Calculated properties

According to PBEsol, sodium orthophosphate (Na3PO4) (Pnma, orthorhombic) has an energy of formation of -2.21 eV/atom. In the lab, Na3PO4 (tetragonal, P-421c) shows a formation enthalpy of -2.484 eV/atom (298 K).
According to WC, Au3Cu (Pm-3m) has an energy of formation of -0.02 eV/atom. Experimentally, Au3Cu (phase not stated) has a formation enthalpy of -16.1 kJ/mol (298 K).
According to PET-MAD-S 1.6 (machine-learned potential), BaSF (C2/m, monoclinic) has an energy of formation of -2.99 eV/atom.
According to SG4, Cu2ZnGeSe4 (I-4) has an energy of formation of -0.32 eV/atom.
At the PBEsol level, Ba5Bi2OSe (P4/mmm, tetragonal) shows an energy of formation of -1.59 eV/atom.
At the r2SCAN+SOC level, Sn6CuTeSe (P-6, hexagonal) shows an energy of formation of 0.16 eV/atom.
At the SOGGA11 level, PbHgSi2P4 (I-4, tetragonal) (remark: doubtful: it includes the strain energy of another functional's geometry) shows an energy of formation of -0.02 eV/atom.
At the RPA@r2SCAN level, V2Co (I4/mcm, tetragonal) shows an energy of formation of -0.05 eV/atom.
According to HSE06, TiGaH6 (R-3m, rhombohedral) has an energy of formation of 0.28 eV/atom.
At the OFR2 level, CrVZrN3 (P3m1, trigonal) (remark: doubtful: it includes the strain energy of another functional's geometry) shows an energy of formation of -1.24 eV/atom.
At the rSCAN level, K5AuAs2 (R-3m, rhombohedral) (remark: doubtful: it includes the strain energy of another functional's geometry) shows an energy of formation of -0.53 eV/atom.
At the PBEsol level, TaNb2MoAs4 (Pmm2, orthorhombic) shows an energy of formation of -0.59 eV/atom.